vdW-DF-C09 run on nickel monoaluminide (NiAl) (C2/m, monoclinic), (1 0 0) surface plane, 5.3 Å thick (remark: doubtful: it includes the strain energy of another functional's geometry) finished: surface energy = 2.45 J/m2
DFT (PBE) run on magnesium silicon nitride (MgSiN2) (R-3m, rhombohedral) (remark: doubtful: it includes the strain energy of another functional's geometry) finished: energy of formation = -0.86 eV/atom
r²SCAN+rVV10 run on ZnFe2HfO6 (R3, rhombohedral), neutral oxygen monovacancy (V(O)) (site 2 of 2), vs. pure elements, 40 atoms/cell (remark: doubtful: it includes the strain energy of another functional's geometry) finished: defect formation energy = 5.15 eV
rev-vdW-DF2 run on Sn2SSe3 (P2_1/m, monoclinic), two-dimensional crystal, layer count 3 (remark: doubtful) finished: mean electron mass = 0.49 m_e